First-principles data

## orthorhombic Zn$_{5}$CN$_{2}$ (space group P222$_{1}$)
r²SCAN+rVV10 results
volume per atom: 14 Å^3/atom

## orthorhombic HfSn$_{2}$ (space group Cmcm)
r²SCAN results
volume per atom: 23 Å^3/atom

## triclinic Ag$_{2}$HfTiO$_{5}$ (space group P$\bar{1}$)
r²SCAN results
volume per atom: 13 Å^3/atom

## monoclinic BaSrZrO$_{4}$ (space group P2$_{1}$/c)
r²SCAN results
volume per atom: 16 Å^3/atom

## orthorhombic V(AsO$_{4}$)F (space group Pna2$_{1}$)
r²SCAN+U+rVV10 results
volume per atom: 15 Å^3/atom

## CrRu4Ga3 (space group I4/mmm)
GGA-PBEsol results
volume per atom: 13 Å^3/atom

## orthorhombic Pt$_{3}$Ge$_{5}$ (space group Pnma)
r²SCAN results
volume per atom: 18 Å^3/atom

## rhombohedral Cs$_{4}$BaAu$_{6}$ (space group R$\bar{3}$c)
r²SCAN results
volume per atom: 42 Å^3/atom